Computed values

r²SCAN-D4//ωB97X-D3(BJ) run on the gas-phase dissociative electron attachment e⁻ + TaOCl → TaO + Cl⁻ (remark: not checked against measurements; a ground state's spin is unsure; lacks the spin-orbit correction) finished: thermochemical threshold energy at 0 K = 1.19 eV
ωB97M-V//ωB97X-D3(BJ) run on formation of the SiCl⁺/SH⁻ ion pair in electron collisions with free SiCl(SH) molecules (remark: not checked against measurements) finished: thermochemical threshold energy at 0 K = 8.56 eV
ωB97M-V//ωB97X-D3(BJ) run on gas-phase dissociative ionization e⁻ + SiF3(dmae) → SiF3 + dmae⁺ (rearranged) + 2 e⁻, dmae: 2-dimethylaminoethoxo (remark: not checked against measurements) finished: thermochemical threshold energy at 0 K = 10.49 eV
CCSD(T)//ωB97X-D3(BJ) run on dissociative electron attachment to gas-phase CF3CH=CF2 giving H⁻ + CF3CCF2, parent molecule: 1,1,3,3,3-pentafluoropropene (remark: not checked against measurements) finished: thermochemical threshold energy at 0 K = 4.35 eV
PBE0-D3(BJ)//ωB97X-D3(BJ) run on CHF2CF2OCHCF3 + H⁺ + 2e⁻ channel in the electron ionization of gas-phase CF3CH2OCF2CHF2, parent molecule: 1,1,2,2-tetrafluoroethyl 2,2,2-trifluoroethyl ether finished: thermochemical threshold energy at 0 K = 17.70 eV
CCSD(T)//ωB97X-D3(BJ) run on the gas-phase ion-pair formation e⁻ + Co(NH2)2 → Co(NH2)⁺ + NH2⁻ + e⁻ (remark: not checked against measurements) finished: thermochemical threshold energy at 0 K = 10.24 eV
CCSD(T)//ωB97X-D3(BJ) run on gas-phase dissociative ionization e⁻ + Ru(CNMe) → Ru + CNMe⁺ + 2 e⁻, CNMe: methyl isocyanide (remark: not checked against measurements; some of this molecule's thresholds have a large triples correction; an atom's spin-orbit lowering may be too small) finished: thermochemical threshold energy at 0 K = 13.02 eV
B2GP-PLYP-D3(BJ)//ωB97X-D3(BJ) run on the gas-phase dissociative electron attachment e⁻ + MoOF → MoO⁻ + F (remark: not checked against measurements; a ground state's spin is unsure) finished: thermochemical threshold energy at 0 K = 5.00 eV
PBE0-D3(BJ)//ωB97X-D3(BJ) run on reaction SiH(NH2)(g) + e⁻ → Si(NH2)⁺(g) + H(g) + 2e⁻ (remark: not checked against measurements) finished: thermochemical threshold energy at 0 K = 10.00 eV
r²SCAN-D4//ωB97X-D3(BJ) run on electron-impact ion-pair formation from gas-phase NbFCl4 giving NbCl4⁺ and F⁻ (remark: not checked against measurements) finished: thermochemical threshold energy at 0 K = 9.06 eV
B2GP-PLYP-D3(BJ)//ωB97X-D3(BJ) run on gas-phase dissociative electron attachment e⁻ + RhCp(CO)(PH3) → Rh(CO)(PH3) + Cp⁻ (remark: not checked against measurements) finished: thermochemical threshold energy at 0 K = 2.09 eV
r²SCAN-D4//ωB97X-D3(BJ) run on gas-phase ion-pair formation e⁻ + Zr(NMe2)(OH)3 → Zr(OH)3⁺ + NMe2⁻ + e⁻ (remark: not checked against measurements) finished: thermochemical threshold energy at 0 K = 9.39 eV
PBE0-D3(BJ)//ωB97X-D3(BJ) run on gas-phase dissociative electron attachment e⁻ + InCl2(OtBu) → InCl2 + OtBu⁻ (remark: not checked against measurements) finished: thermochemical threshold energy at 0 K = 1.18 eV
r²SCAN-D4//ωB97X-D3(BJ) run on reaction CoHCl2(g) + e⁻ → CoCl2(g) + H⁻(g) (remark: not checked against measurements) finished: thermochemical threshold energy at 0 K = 0.89 eV
r²SCAN-D4//ωB97X-D3(BJ) run on gas-phase ion-pair formation e⁻ + SbCl2(NHMe) → SbCl(NHMe)⁺ + Cl⁻ + e⁻ (remark: not checked against measurements) finished: thermochemical threshold energy at 0 K = 6.93 eV
B2GP-PLYP-D3(BJ)//ωB97X-D3(BJ) run on the gas-phase dissociative electron attachment e⁻ + BMe3(NH3) → BMe2(NH3) + CH3⁻ (remark: not checked against measurements) finished: thermochemical threshold energy at 0 K = 4.10 eV